Calculated properties

Q: What does DFT-HSE06 give for F on O's site next to Ge on Y's site in cubic Y2O3 (space group Ia-3) (charge -1, spin 1/2, on the Y site with 6 O at a mean 2.28 Å, about C1 symmetry, nucleus: O with 1 Ge at 1.92 Å and 3 Y at 2.26 to 2.42 Å, 1.92 Å from the atom with the most spin)?
A: The smallest-magnitude principal value of the ¹⁷O hyperfine tensor is 2.47 MHz, the ¹⁷O principal hyperfine coupling constant (middle by magnitude) is 2.70 MHz, the oxygen-17 hyperfine interaction tensor eigenvalue farthest from zero is -18.2 MHz and the core spin-polarisation contribution to A_iso(¹⁷O) is 4.81 MHz.